Computed values

We ran DFT-HSE06 on the (110) surface of Pb3Sn2S3Se2 in I4mm (11.8 Å film) and found that its ionization potential is 4.67 eV.

When the (010) surface of MgBe2Te3 in #9 (6.3 Å thick film) is calculated with mBEEF, the calculated lowest direct band-gap energy E_dir is 2.468 eV.